First-principles data

BeNiCr2O5 [Pbam] was studied in r2SCAN, where its average volume per atom equals 9 Å3/atom.